formula, space group, functional, result
Mn3Ga2O8, C2/m, r2SCAN+U, average atomic basin volume of manganese from Bader analysis 7.7 Å^3; average atomic basin volume of gallium from Bader analysis 8.0 Å^3; average atomic basin volume of oxygen from Bader analysis 12.8 Å^3
YTiSi3, P6_3/mmc, r2SCAN meta-GGA, average atomic basin volume of yttrium from Bader analysis 15.3 Å^3; average atomic basin volume of titanium from Bader analysis 10.7 Å^3; average atomic basin volume of silicon from Bader analysis 21.4 Å^3
NaBa3Gd3Si6O20, Ama2, r2SCAN meta-GGA, average atomic basin volume of sodium from Bader analysis 9.5 Å^3; average atomic basin volume of barium from Bader analysis 24.8 Å^3; average atomic basin volume of gadolinium from Bader analysis 14.5 Å^3; average atomic basin volume of silicon from Bader analysis 2.8 Å^3; average atomic basin volume of oxygen from Bader analysis 16.8 Å^3
Pd8CuSi2, Immm, r2SCAN meta-GGA, average atomic basin volume of palladium from Bader analysis 15.6 Å^3; average atomic basin volume of copper from Bader analysis 11.2 Å^3; average atomic basin volume of silicon from Bader analysis 10.8 Å^3
La2Cu3Ga2, C2/m, r2SCAN meta-GGA, average atomic basin volume of lanthanum from Bader analysis 23.9 Å^3; average atomic basin volume of copper from Bader analysis 17.9 Å^3; average atomic basin volume of gallium from Bader analysis 22.6 Å^3
La2YP3, P-3m1, r2SCAN+rVV10, average atomic basin volume of lanthanum from Bader analysis 21.9 Å^3; average atomic basin volume of yttrium from Bader analysis 15.7 Å^3; average atomic basin volume of phosphorus from Bader analysis 32.1 Å^3
Fe2Pd5Pt, Pbam, r2SCAN meta-GGA, average atomic basin volume of iron from Bader analysis 10.6 Å^3; average atomic basin volume of palladium from Bader analysis 15.3 Å^3; average atomic basin volume of platinum from Bader analysis 17.7 Å^3
TbPo, Fm-3m, r2SCAN+rVV10, average atomic basin volume of terbium from Bader analysis 20.1 Å^3; average atomic basin volume of polonium from Bader analysis 42.4 Å^3